First-principles data

Formula	Symmetry	System	Theory	Result
ScNaS$_{2}$	R$\bar{3}$m, #166	-	PBEsol on HSE06 bands + SOC	spherically averaged electron mobility μ$_{n}$ (300 K) 36.64 cm²/Vs; in-plane (basal) electron mobility at 300 K 41.99 cm²/Vs; mobility of electrons parallel to the c axis at T = 300 K 25.95 cm²/Vs; μ$_{p}$ at 300 K (isotropic average) 33.02 cm²/Vs; hole mobility in the ab plane at 300 K 45.88 cm²/Vs; c-axis μ$_{p}$ at 300 K 7.291 cm²/Vs
YSc$_{3}$In$_{2}$N$_{6}$	P2/m, #10	-	DFT (PBEsol)	shear sound speed (polycrystalline) 4.480 km/s; Debye characteristic temperature from elastic data 642.8 K
Li$_{2}$MgZnN$_{2}$	R3m, #160	+1.5% shear strain between [11-20] and [1-100]	DSH	calculated bandgap energy 3.13 eV
NbTaW2Si2	Fmm2	on the lattice of HfTaW2Si2	HSE06 hybrid DFT	calculated bandgap energy 0.00 eV
ScVO$_{4}$	P2/c, #13	-	DFT (PBEsol)	shear sound speed (polycrystalline) 3.577 km/s; Debye characteristic temperature from elastic data 554.5 K
Fr$_{2}$NaTlF$_{6}$	Fm$\bar{3}$m, #225	-	LDA+SOC	volume 17.4 Å^3/atom
H$_{4}$SnNCl$_{3}$	R3, #146	at 4.5 GPa	MACE-MPA-0+D3(BJ) (machine-learned potential)	lowest optical-branch frequency at the BZ center (negative for an imaginary mode) 35.47 cm-1
MgO	Pm-3m	-	r2SCAN meta-GGA	relative energy E$_{rel}$ (reference: P63/mmc structure) 753.4 meV per atom
L12 Ni$_{3}$Sn	Pm$\bar{3}$m, #221	-	WC	near-Fermi-level density of states (DOS, window half-width ≈ 0.2 eV) 0.697 states/eV per atom; mean Fermi speed 1.468 10⁵ m/s
SrOsRuO$_{6}$	P312, #149	-	DFT (PBEsol)	volume 13.7 Å^3/atom
Hf$_{2}$VTiN$_{4}$	Pmm2, #25	on the lattice of Hf2ZrTiN4	optB86b-vdW	near-Fermi-level density of states (DOS, window half-width ≈ 0.2 eV) 0.480 states/eV per atom; DOS spin polarization near E$_{F}$ 15.54 %; highest spin moment of any atom 1.224 Bohr magnetons
γ-Ge$_{3}$N$_{4}$	-	at 5 GPa	B1WC	calculated bandgap energy 3.43 eV
zinc-blende BeSe	F-43m	-	AFQMC	volume 16.9 Å^3/atom
BaBi$_{2}$B$_{2}$O$_{7}$	R32, #155	-	r2SCAN meta-GGA	m$_{h}$* (harmonic average over directions) 1.320 m_0
Rh$_{2}$PdZn$_{3}$	P4/mmm, #123	at 8 GPa	PET-OMAD-S (machine-learned potential)	lowest optical-branch frequency at the BZ center (negative for an imaginary mode) 115.2 cm-1
BaSrSnGe	Amm2, #38	-	r2SCAN+D3(BJ)-ATM+SOC	volume 33.8 Å^3/atom